DFT results

Within r²SCAN+D4, HfTaTeI$_{7}$ [P-1, triclinic] is found to have a formation energy of -0.73 eV/atom.
Within PBE, La$_{2}$GeCl$_{2}$ [P-3m1, trigonal] is found to have a volume of 32.9 Å³/atom.
CuF3 [R-3c] was studied in r²SCANh, where its net magnetic moment equals 0.00 μB/atom.
tetragonal CsHF2 [I4/mcm] was studied in PBE, where its net magnetic moment equals 0.00 μB/atom.
SrMgTiO$_{4}$ [C2/m, monoclinic] was studied in r2SCAN, where its density equals 4.40 g/cm³, its energy above competing phases equals 69 meV/atom and its cohesive energy equals 6.04 eV/atom.
InOBr [Pmmn] was studied in HSE06, where its calculated band gap equals 3.18 eV.
Co$_{2}$NiPd [P4/nmm, tetragonal] (double counting: fixed, kelvin: 600) was studied in PBEsol+DMFT at 600 K with a fixed double counting, where its magnetic ions' share of the states at the poorer edge of the gap by DMFT, taken as 0 if there is no gap or a wide band sets it equals 0.0 %.
La$_{4}$ScMg$_{3}$ [Cmmm, orthorhombic] was studied in PBE, where its formation energy equals -0.05 eV/atom.